First-principles data

Q: What does r2SCAN give for Au₂In₂Sn (P3m1)?
A: The mean atomic volume is 24.5 A^3/atom.

Task: estimate the r2SCAN result for TaRhNi2 (P4/mmm).
Answer: formation energy -0.44 eV atom⁻¹